{"formula": "Na/Ta co-doped SrTiO3 perovskite (1 Na replacing Sr and 1 Ta replacing Ti per 8 f.u.)", "case": "single quasirandom configuration, fully relaxed at zero pressure", "xc": "DFT-PBEsol", "remark": "not checked against measurements", "formation energy relative to 0.875 perovskite SrTiO3 + 0.125 perovskite NaTaO3 [meV per formula unit]": 29.2}